Computed values

Formula & Space group & Case & Theory & Result \\
\hline
K$_{3}$InCl$_{6}$ & No. 225 & - & r2SCAN meta-GGA & lattice constant a 10.84 Å; density 2.322 g/cm³; mean distance to the nearest neighbour 2.814 Å; shortest distance from K to its first shell of neighbours 2.909 Å; longest distance from K to its first shell of neighbours 3.836 Å \\
ScVBr$_{6}$ & No. 162 & [1$\bar{1}$00] axis strained uniaxially by +2% & optB88-vdW & density of states within about 0.2 eV of the Fermi level 0.736 states/eV per atom; spin polarisation near the Fermi level 100 %; largest spin moment on one atom 1.899 μB \\